First-principles data

tetragonal Sr2Ti2O5 (P42/mmc, no. 131), wavelength: 633, thickness: 10 | DFT (r2SCAN) | reflectance contrast between polarisations at 633 nm 5 points | volume-normalized absorption cross-section of a small spherical particle in water, averaged over λ = 400–700 nm 3.7 μm² per μm³ | volume-normalized absorption cross-section of a small spherical particle in water, averaged over λ = 700–1350 nm 27.2 μm² per μm³ | average interband ε_2 from 800 to 2500 nm 0.7
tetragonal HgZn3Te4 (I-42m, no. 121), temperature: 300, bands: hse06, carriers: electrons, doping: 19 | AMSET (r2SCAN's bands fitted to HSE06's, with spin-orbit coupling) | μ_n at room temperature from AMSET 610 cm2/V·s | AMSET electron mobility along the second-best axis at room temperature 617 cm2/V·s | fraction of electron scattering due to polar phonons in the pure crystal at room temperature 97 % | inverse electron lifetime due to polar phonons in the impurity-free crystal at room temperature 26.5 per ps | AMSET-calculated mobility at room temperature for an electron concentration of 10¹⁹ cm⁻³ 659 cm2/V·s | σ (AMSET, n_e = 10¹⁹ cm⁻³, T = 300 K) 1055 S/cm
trigonal MgAs2O6 (P-31m, no. 162) | hybrid DFT (HSE06) | calculated smallest valence-to-conduction band separation at the same k-point 5.41 eV
cubic LaYOs4 (F-43m, no. 216) | DFT (r2SCAN) | calculated density 14.72 g cm⁻³ | E_hull (compound itself excluded from the hull) 100 meV per atom | cohesive energy (E_coh) 6.88 eV atom⁻¹ | DOS at the Fermi level 1.07 per eV per atom
ScMoC2 (R-3m) | anisotropic Eliashberg theory in PBEsol | superconducting transition temperature from anisotropic Eliashberg theory 14.8 K
trigonal CdSbBr2 (P-3m1, no. 164) | r2SCAN+D4 | conduction-band effective mass 0.25 m0
hexagonal NaCuS (P63/mmc, no. 194) | an optimally tuned hybrid with spin-orbit coupling | calculated band-gap energy 1.9 eV
monoclinic Nd2CoAlO6 (P21/m, no. 11) | r2SCAN+U | ΔE_f -3.1 eV atom⁻¹
tetragonal CsSn2Br5 (I4/mcm, no. 140) | r2SCAN+rVV10 | electron density-of-states effective mass 1.13 m0 | lightest principal electron mass 0.29 m0 | energy of the next band above the CBM at the same k-point, relative to the CBM 0.48 eV | hole density-of-states effective mass 6.07 m0 | hole effective mass in the lightest direction 2.41 m0 | highest hole effective mass in any crystal direction 4.29 m0
Li2PdSi (F-43m), element: Si | a learned potential, harmonic, on a structure that the potential relaxed and DFT didn't | frequency of the softest zone-centre optic mode with a machine-learning interatomic potential (negative when imaginary) 206 cm-1 | MLIP highest zone-center phonon frequency without the non-analytical correction 461 cm-1 | minimum phonon frequency over cell-doubling q-points with a machine-learned interatomic potential (negative values denote imaginary frequencies) 89 cm-1 | largest imaginary phonon frequency from a machine-learning potential (given as negative, 0 if none) 0 cm-1 | phonon ω_max (MLIP) 479 cm-1 | mean phonon frequency ⟨ω⟩ (MLIP) 280 cm-1
monoclinic dipotassium tritelluride (K2Te3) (C2/c, no. 15) | DFT (r2SCAN) | calculated band-gap energy 0.8 eV
TlRa2NbO6 (Fm-3m) | hybrid DFT (HSE06) | net magnetization 0.0 Bohr magnetons per atom